{"formula": "SnSi₂Ge₃", "sg": "#8", "case": "(010) surface, 4.0 Å film, hydrogen-capped", "xc": "HSE06", "calculated band gap [eV]": 2.75}
{"formula": "PdAuAl4", "sg": "R-3m", "case": "(11-20) surface, 4.2 Å film", "xc": "PW91", "remark": "doubtful: it includes the strain energy of another functional's geometry", "surface energy [J/m2]": 1.15}
{"formula": "ordered InTe₀.₂₅Se₀.₂₅S₀.₅", "case": "free-standing 2D crystal", "xc": "PBE+D3(BJ)", "remark": "doubtful", "ionization energy [eV]": 5.84}
{"formula": "ScInAlN₃", "sg": "#156", "case": "(11-20) surface, 7.8 Å film", "xc": "PBEsol", "electron affinity [eV]": 3.76}
{"formula": "ordered In₀.₇₅Ga₀.₂₅Te", "sg": "#6", "case": "free-standing 2D crystal, 3 layers", "xc": "r²SCAN+D3(BJ)", "calculated band gap [eV]": 0.98}
{"formula": "Na2HCl", "case": "(11-20) film, about 7 Å thick ({110} on the underlying cubic axes)", "xc": "PBE", "ionization energy [eV]": 4.83}
{"formula": "MnPdGe", "sg": "P-62m", "case": "Mo substituting for Mn, 1 in 9", "xc": "PBEsol", "substitution energy [eV]": 0.42}
{"formula": "MoSeTe", "sg": "#164", "case": "free-standing 2D crystal, 1 layer", "xc": "LDA", "remark": "doubtful", "electron affinity [eV]": 4.33}
{"formula": "ordered HgSe₀.₅Te₀.₅", "sg": "#26", "case": "(010) surface, 7.7 Å film", "xc": "PBEsol", "surface energy [J/m2]": 0.14}
{"formula": "AlB2-type VB₂", "case": "(11-20) surface, 6.0 Å film", "xc": "PBE", "mean distance to the nearest neighbour [Å]": 1.895, "distance between the film's outermost nuclei [Å]": 4.543, "shortest distance between two atoms [Å]": 1.690}
{"formula": "Hf₂TiS₃Se₃", "sg": "#8", "case": "free-standing 2D crystal, 1 layer", "xc": "HSEsol", "ionization energy [eV]": 6.16}
{"formula": "Co₂AlSi₂", "sg": "#164", "case": "(11-20) surface, 7.8 Å film", "xc": "revPBE", "calculated band gap [eV]": 0.00}
{"formula": "BaHgO₂", "sg": "#166", "case": "(11-20) surface, 4.2 Å film", "xc": "SevenNet-l3i5 (machine-learned potential)", "surface energy [J/m2]": 0.29}
{"formula": "BiSi₁₅", "sg": "#1", "case": "far pair", "xc": "GFN1-xTB (tight binding)", "interaction energy of the pair (negative for attraction) [eV]": 0.107}
{"formula": "Ti₃AlN₄", "sg": "#156", "case": "neutral V_{Al} defect, 32-atom cell", "xc": "r2SCAN", "density of states within about 0.4 eV of the Fermi level [states/eV per atom]": 0.377}
{"formula": "ordered Na₁.₅Li₀.₅CO₃", "sg": "#8", "xc": "r2SCAN", "remark": "doubtful: it includes the strain energy of another functional's geometry", "energy of formation [eV/atom]": -1.89}
{"formula": "NiSi2", "sg": "Fm-3m", "case": "(111) surface, 6.3 Å film", "xc": "PET-OMAD-S (machine-learned potential)", "surface energy [J/m2]": 1.21}
{"formula": "B20 NiSi", "case": "(001) surface, 8.9 Å film", "xc": "PBEsol", "work function [eV]": 4.79, "measured": "NiSi (Pnma): work function 4.82 eV"}
{"formula": "ordered Ga₀.₆Al₀.₄P", "sg": "#160", "case": "(11-20) surface, 5.8 Å film", "xc": "PBE", "ionization energy [eV]": 5.55}
{"formula": "Ga₄Al₄N₅P₃", "sg": "#6", "xc": "revPBE", "remark": "doubtful: it includes the strain energy of another functional's geometry", "energy of formation [eV/atom]": -0.53}
{"formula": "BN", "case": "free-standing 2D crystal", "xc": "HSE06", "electron affinity [eV]": 0.94}
{"formula": "MnFeCo6Pt2Ni6", "sg": "I-42m", "xc": "PBE", "remark": "doubtful: it includes the strain energy of another functional's geometry", "energy of mixing from FeCo3PtNi3 and MnCo3PtNi3 in the P-4m2 structure [meV/atom]": -0.103}
{"formula": "ordered Sc₀.₇₅Al₀.₂₅N", "sg": "#65", "xc": "LDA", "calculated gap between filled and empty levels [eV]": 0.156}
{"formula": "SnGeH", "case": "free-standing 2D crystal", "xc": "PBE", "electron affinity [eV]": 3.97}